Simulation summary

Within LAK on r2SCAN geometries, an O atom (bonded to 3 Ga at 1.88 to 1.92 Å) in low-density amorphous InGaZnO4 (5.53 g/cm³) (defect-free, melt-quenched sample 7) (remark: such values missed their lab check; a learned potential made the glass) is found to have a quadrupole coupling C_Q of ¹⁷O of 5.08 MHz.